Simulation summary

crystal  case  functional  remark  result
a free-standing (101) film of 8 cation layers cut from monoclinic (P21/c) HfO2  bare  r2SCAN+rVV10  this method missed its lab check  deviation of the cation interplanar spacing d_1,2 from its bulk value (planes indexed from the surface, averaged over the two film surfaces) -27.4 %; deviation of the cation interplanar spacing d_2,3 from its bulk value (planes indexed from the surface, averaged over the two film surfaces) 18.1 %; deviation of the cation interplanar spacing d_3,4 from its bulk value (planes indexed from the surface, averaged over the two film surfaces) -3.9 %; deviation of the cation interplanar spacing d_4,5 from its bulk value (planes indexed from the surface, averaged over the two film surfaces) 3.4 %
a free-standing (101) film of 3 cation layers cut from anatase (I41/amd) TiO2  bare  r2SCAN+rVV10  this method missed its lab check  deviation of the cation interplanar spacing d_1,2 from its bulk value (planes indexed from the surface, averaged over the two film surfaces) -0.2 %
a free-standing (011) film of 7 cation layers cut from antipolar orthorhombic (Pbca) Hf0.5Zr0.5O2  indexed on a 10.0 × 5.2 × 5.1 Å cell, Hf and Zr in alternate planes, bare  r2SCAN+rVV10  this method missed its lab check  percent change in the distance between cation planes 1 and 2 with respect to the bulk (counting from the side with the higher vacuum level) -10.6 %; percent change in the distance between cation planes 2 and 3 with respect to the bulk (counting from the side with the higher vacuum level) 3.3 %; percent change in the distance between cation planes 3 and 4 with respect to the bulk (counting from the side with the higher vacuum level) 0.2 %; percent change in the distance between cation planes 4 and 5 with respect to the bulk (counting from the side with the higher vacuum level) -0.2 %; percent change in the distance between cation planes 5 and 6 with respect to the bulk (counting from the side with the higher vacuum level) 2.9 %; percent change in the distance between cation planes 6 and 7 with respect to the bulk (counting from the side with the higher vacuum level) -10.1 %
vacuum-separated ZrO2 (010) slab containing 2 cation planes and constructed from the nonpolar orthorhombic structure (space group Pbcn)  orientation given in the axes of a 5.0 × 5.6 × 5.2 Å cell, both faces clean  r2SCAN+rVV10  this method missed its lab check; the Pbcn crystal isn't quite a minimum; the film left that phase as it relaxed, and what it became depends on the search  deviation of the cation interplanar spacing d_1,2 from its bulk value (planes indexed from the surface, averaged over the two film surfaces) -3.5 %